Calculated properties

Compound  Space group  System  Functional  Remark  Electron affinity [eV]
TiMoTe2Se2  -  sheet  revPBE  -  4.85
WSeTe  P63mc  sheet, 2 layers  LDA  doubtful  4.93